Computed values

Q: What does LAK on r2SCAN geometries give for Sb-doped Zn2SnO4 (P4122), 6.25% Sb_Zn, 1.5×10²¹ cm⁻³ (periodic array of neutral dopants, site beside 4 O, at the undoped r2SCAN lattice, site symmetry 2, no spin-orbit coupling) (remark: not checked against measurements)?
A: The calculated Ē(Sb s, gap) − EV is 1.08 eV, the calculated onset of the Sb s impurity band in the band gap, measured from the valence band top is 0.81 eV, the calculated energy of the top of the Sb s gap level above Ev is 1.16 eV, the occupation of the in-gap Sb s state is 100 % and the Sb-atom weight of the Sb s gap level is 29 %.